Computed values

(111) cleavage through a layer of substitutional Zr on Ir sites in iridium (Ir) in Fm3̄m, no. 225 (3.91 Zr atoms/nm² (1 per 4 primitive surface cells), charge-neutral supercell, cleaved between atomic layers 2.22 Å apart) was studied in RPBE on rescaled r2SCAN geometries (remark: the same calculation in r2SCAN missed its lab check), where its change in relaxed cleavage energy per zirconium atom (energy of segregation from the crystal to the cleaved surface, negative means embrittlement) equals -0.22 eV and its relaxed (W_sep − W_sep,pure)/W_sep,pure equals -3.3 %.
bilayer GaSe (parallel, AbbA BccB stacking) (εxx = εyy = +2%, atomic planes listed from the bottom, A/B/C for anions and a/b/c for cations) was studied in HSE06 on r2SCAN+rVV10 geometries (remark: not checked against measurements), where its ΔV (electrostatic potential averaged over atomic sites, top layer − bottom layer) equals -13.4 mV.
Within r2SCAN meta-GGA, the v_O-v_O complex in α-quartz germanium oxide (in the q = +2 charge state) (remark: the vacancy's electrons may be shared out unevenly) is found to have a net Bader charge of one germanium atom located 7.4 Å from the centre of the defect of 2.49 e.
Sb_3 adsorbed on pristine rutile TiO₂(110) (unreacted adsorbed state) was studied in r2SCAN+rVV10 (remark: this method missed its lab check; depends on the slab's thickness), where its energy of the heaped or upright form relative to the flat-lying form equals 1.12 eV.
Within DFT (PBEsol), the band of the antisymmetric deformation of CH3 bonded to Si (mixed with the antisymmetric deformation of CH3 bonded to N; umbrella of CH3 bonded to N; 7 modes per cell) at the reacting site after the step SiMe3(NMe2) → SiMe3* + NMe2* on Ru(0001), with a quarter layer of O in hcp hollows (2×2) (1.0 nm² cell) (remark: such values missed their lab check in r2SCAN+rVV10; the product may have lower forms) is found to have an intensity-weighted band centre (harmonic) of 1374 cm^-1.
An O atom (neighbours Ga at 1.82 Å (which has 4 O), Ga at 1.87 Å (5 O), Ga at 1.92 Å (4 O)) in amorphous Ga-Zn mixed oxide with a molar Ga-to-Zn ratio of 2:1 (defect-free, melt-quenched sample 3, broadened by 1 eV, energy scale aligned to the experimental peak of ZnO) was studied in LAK with a full core hole on r2SCAN geometries (remark: not checked against measurements; a learned potential made the glass), where its O K-edge absorption cross section at the 1st of 2 peaks equals 1.02 Mb and its O K-edge absorption cross section at the 2nd of 2 peaks equals 1.23 Mb.
Sc,Mo-codoped polar orthorhombic ZrO₂ (Pca2₁) with 12.5% Sc and 6.25% Mo on the cation sites (stress-free, single Zr₂₆Sc₄Mo₂O₆₄ special quasirandom structure, collective polarization reversal through the Pbcm intermediate with oxygen crossing the cation planes) was studied in DFT (PBEsol) (remark: the same calculation in r2SCAN+rVV10 missed its lab check; real films switch at far lower fields), where its intrinsic coercive field from the maximum slope of the switching path, forward equals 15.2 MV/cm and its homogeneous-switching coercive field from the path's steepest slope, backward equals 15.3 MV/cm.
A Zn atom (neighbours O at 1.92, 1.93, 2.05 and 2.12 Å; nearest metal Ga at 2.78 Å; 3.74 Å from the defect) at an O vacancy (charge +2; the missing O was bonded to 2 Ga and 2 Zn; nearest metals Ga at 1.9 Å, Zn at 2.4 Å, Ga at 2.4 Å, Zn at 2.5 Å and Zn at 3.6 Å) in amorphous multicomponent oxide with In, Ga and Zn cations in a mole ratio of 2:1:3 was studied in r2SCAN meta-GGA (remark: not checked against measurements; a learned potential made the glass; includes a lasting rearrangement of the glass; without the cell's charged background, about 0.2 eV higher per unit of positive charge; with the core hole its sign may differ), where its ΔEB(Zn 1s, initial state) with respect to the pristine-film Zn average equals 0.32 eV and its Zn 1s binding energy shift without final-state effects, relative to the same atom in the absence of the defect equals 0.76 eV.